First-principles data

[r2SCAN] Mo3Si (space group Pm-3n), vacancy-assisted Ti migration, on Mo's site, paired with a vacancy of Mo, rich limits set by the pure elements or spontaneous vacancies, ignoring other compounds (remark: this method missed its lab check; diffusion in real samples may be far faster): activation energy of diffusion with equilibrium vacancies, Mo-rich = 5.51 eV, activation energy of diffusion with equilibrium vacancies, Si-rich = 5.07 eV
[PBEsol on r2SCAN geometries] Ti2CN (space group I4_1/amd), migration of the Mg_Ti–V_Ti pair, an ordered alloy (remark: the same calculation in r2SCAN missed its lab check; diffusion in real samples may be far faster): Q with thermal equilibrium vacancies (relative to bulk Ti) = 10.60 eV
[PBEsol on r2SCAN geometries] MoC (space group P-6m2), vacancy-assisted vanadium migration, on Mo's site, paired with a vacancy of Mo, rich limits set by the pure elements or spontaneous vacancies, ignoring other compounds (remark: the same calculation in r2SCAN missed its lab check; diffusion in real samples may be far faster): activation energy of diffusion with equilibrium vacancies, Mo-rich = 9.21 eV, activation energy of diffusion with equilibrium vacancies, C-rich = 8.76 eV
[PBEsol on r2SCAN geometries] ZrSi2 (space group Cmcm), vacancy-assisted Au migration, on Zr's site, paired with a vacancy of Zr, axes c < a < b, rich limits set by the pure elements or spontaneous vacancies, ignoring other compounds (remark: the same calculation in r2SCAN missed its lab check; diffusion in real samples may be far faster): activation energy of diffusion with equilibrium vacancies, Zr-rich = 7.17 eV, activation energy of diffusion with equilibrium vacancies, Si-rich = 4.89 eV
[PBEsol on r2SCAN geometries] AlRu (space group Pm-3m), vacancy-assisted In migration, on Al's site, paired with a vacancy of Al, rich limits set by the pure elements or spontaneous vacancies, ignoring other compounds (remark: the same calculation in r2SCAN missed its lab check; a structure wasn't relaxed in its final electronic state; an upper bound; the vacancy wasn't relaxed in its final electronic state; diffusion in real samples may be far faster): activation energy of diffusion with equilibrium vacancies, Ru-rich = 5.58 eV, activation energy of diffusion with equilibrium vacancies, Al-rich = 6.83 eV
[optB86b-vdW on r2SCAN geometries] ZrC (space group Fm-3m), vacancy-assisted Ta migration, on Zr's site, paired with a vacancy of Zr, rich limits set by the pure elements or spontaneous vacancies, ignoring other compounds (remark: the same calculation in r2SCAN missed its lab check; a lower path may be missing; diffusion in real samples may be far faster): activation energy of diffusion with equilibrium vacancies, Zr-rich = 12.95 eV, activation energy of diffusion with equilibrium vacancies, C-rich = 11.76 eV
[PBEsol on r2SCAN geometries] RuSi (space group Pm-3m), vacancy-assisted Ni migration, on Si's site, paired with a vacancy of Si, rich limits set by the pure elements or spontaneous vacancies, ignoring other compounds (remark: the same calculation in r2SCAN missed its lab check; may not be converged with the cell's size; diffusion in real samples may be far faster): activation energy of diffusion with equilibrium vacancies, Ru-rich = 3.14 eV, activation energy of diffusion with equilibrium vacancies, Si-rich = 4.06 eV
[PBEsol on r2SCAN geometries] AlSc (space group Pm-3m), vacancy-assisted Ag migration, on Al's site, paired with a vacancy of Al, rich limits set by the pure elements or spontaneous vacancies, ignoring other compounds (remark: the same calculation in r2SCAN missed its lab check; the whole cell distorts, so it may depend on the cell's size; an upper bound; diffusion in real samples may be far faster): activation energy of diffusion with equilibrium vacancies, Sc-rich = 3.14 eV, activation energy of diffusion with equilibrium vacancies, Al-rich = 4.07 eV
[RPBE on r2SCAN geometries] Ti3SiC2 (space group P6_3/mmc), vacancy-assisted Hf migration, on Si's site, paired with a vacancy of Si (remark: the same calculation in r2SCAN missed its lab check; diffusion in real samples may be far faster): Q with thermal equilibrium vacancies (relative to bulk Si) = 3.01 eV
[optB86b-vdW on r2SCAN geometries] Ag (space group Fm-3m), vacancy-assisted Na migration, on Ag's site, paired with a vacancy of Ag (remark: the same calculation in r2SCAN missed its lab check on differences between solutes): activation energy for diffusion including vacancy formation, thermal equilibrium vacancies = 1.47 eV, Q at fixed vacancy concentration = 0.52 eV
[r2SCAN] AlRh (space group Pm-3m), V_Rh migration, self-diffusion, rich limits set by the pure elements or spontaneous vacancies, ignoring other compounds (remark: this method missed its lab check; diffusion in real samples may be far faster): activation energy of diffusion with equilibrium vacancies, Rh-rich = 5.35 eV, activation energy of diffusion with equilibrium vacancies, Al-rich = 3.57 eV
[r2SCAN] Ti2N (space group P4_2/mnm), vacancy-assisted Na migration, on Ti's site, paired with a vacancy of Ti, rich limits set by the pure elements or spontaneous vacancies, ignoring other compounds (remark: this method missed its lab check; diffusion in real samples may be far faster): activation energy of diffusion with equilibrium vacancies, Ti-rich = 5.92 eV, activation energy of diffusion with equilibrium vacancies, N-rich = 3.71 eV
[PBEsol on r2SCAN geometries] TiTaN2 (space group I41/amd), Be migration by the vacancy mechanism, an ordered alloy, on N's site, paired with a vacancy of N (remark: the same calculation in r2SCAN missed its lab check; diffusion in real samples may be far faster): diffusion activation energy at the equilibrium vacancy concentration, N2 reference = 4.51 eV
[PBEsol on r2SCAN geometries] WC (space group P-6m2), vacancy-assisted Sn migration, on W's site, paired with a vacancy of W, rich limits set by the pure elements or spontaneous vacancies, ignoring other compounds (remark: the same calculation in r2SCAN missed its lab check; diffusion in real samples may be far faster): activation energy of diffusion with equilibrium vacancies, W-rich = 10.10 eV, activation energy of diffusion with equilibrium vacancies, C-rich = 9.61 eV
[RPBE on r2SCAN geometries] IrSi (space group Pnma), Au migration by the vacancy mechanism, on Si's site, paired with a vacancy of Si, axes b < a < c, rich limits set by the pure elements or spontaneous vacancies, ignoring other compounds (remark: the same calculation in r2SCAN missed its lab check; diffusion in real samples may be far faster): activation energy of diffusion with equilibrium vacancies, Ir-rich = 2.33 eV, activation energy of diffusion with equilibrium vacancies, Si-rich = 3.65 eV
[optB86b-vdW on r2SCAN geometries] AlNi (space group Pm-3m), vacancy-assisted Sc migration, on Al's site, paired with a vacancy of Al, rich limits set by the pure elements or spontaneous vacancies, ignoring other compounds (remark: the same calculation in r2SCAN missed its lab check; an upper bound; diffusion in real samples may be far faster): activation energy of diffusion with equilibrium vacancies, Ni-rich = 2.44 eV, activation energy of diffusion with equilibrium vacancies, Al-rich = 3.51 eV
[RPBE on r2SCAN geometries] Ta2N (space group P-31m), vacancy-assisted vanadium migration, on Ta's site, paired with a vacancy of Ta, rich limits set by the pure elements or spontaneous vacancies, ignoring other compounds (remark: the same calculation in r2SCAN missed its lab check; diffusion in real samples may be far faster): activation energy of diffusion with equilibrium vacancies, Ta-rich = 5.47 eV, activation energy of diffusion with equilibrium vacancies, N-rich = 4.29 eV
[PBEsol on r2SCAN geometries] TiRu (space group Pm-3m), vacancy-assisted Pd migration, on Ru's site, paired with a vacancy of Ru, rich limits set by the pure elements or spontaneous vacancies, ignoring other compounds (remark: the same calculation in r2SCAN missed its lab check; an upper bound; diffusion in real samples may be far faster): activation energy of diffusion with equilibrium vacancies, Ru-rich = 6.63 eV, activation energy of diffusion with equilibrium vacancies, Ti-rich = 5.12 eV
[PBEsol on r2SCAN geometries] Ni3Si (space group Pm-3m), vacancy-assisted Na migration, on Ni's site, paired with a vacancy of Ni, rich limits set by the pure elements or spontaneous vacancies, ignoring other compounds (remark: the same calculation in r2SCAN missed its lab check; an upper bound; diffusion in real samples may be far faster): activation energy of diffusion with equilibrium vacancies, Ni-rich = 2.52 eV, activation energy of diffusion with equilibrium vacancies, Si-rich = 1.82 eV
[optB86b-vdW on r2SCAN geometries] ZrN (space group Fm-3m), vacancy-assisted Be migration, on Zr's site, paired with a vacancy of Zr, rich limits set by the pure elements or spontaneous vacancies, ignoring other compounds (remark: the same calculation in r2SCAN missed its lab check; diffusion in real samples may be far faster): activation energy of diffusion with equilibrium vacancies, Zr-rich = 5.77 eV, activation energy of diffusion with equilibrium vacancies, N-rich = 2.96 eV
[r2SCAN] AlTi2N (space group P6_3/mmc), vacancy-assisted Na migration, on Al's site, paired with a vacancy of Al (remark: this method missed its lab check; diffusion in real samples may be far faster): Q with thermal equilibrium vacancies (relative to bulk Al) = 4.02 eV
[r2SCAN] Nb4N3 (space group I4/mmm), Cr migration by the vacancy mechanism, on Nb's site, paired with a vacancy of Nb, rich limits set by the pure elements or spontaneous vacancies, ignoring other compounds (remark: this method missed its lab check; diffusion in real samples may be far faster): activation energy of diffusion with equilibrium vacancies, Nb-rich = 4.94 eV, activation energy of diffusion with equilibrium vacancies, N-rich = 3.31 eV
[r2SCAN] NbAl3 (space group I4/mmm), Sn migration by the vacancy mechanism, on Al's site, paired with a vacancy of Al, rich limits set by the pure elements or spontaneous vacancies, ignoring other compounds (remark: this method missed its lab check; diffusion in real samples may be far faster): activation energy of diffusion with equilibrium vacancies, Nb-rich = 2.49 eV, activation energy of diffusion with equilibrium vacancies, Al-rich = 3.13 eV
[PBEsol on r2SCAN geometries] AlOs (space group Pm-3m), vacancy-assisted Ni migration, on Os's site, paired with a vacancy of Os, rich limits set by the pure elements or spontaneous vacancies, ignoring other compounds (remark: the same calculation in r2SCAN missed its lab check; an upper bound; diffusion in real samples may be far faster): activation energy of diffusion with equilibrium vacancies, Os-rich = 4.36 eV, activation energy of diffusion with equilibrium vacancies, Al-rich = 3.66 eV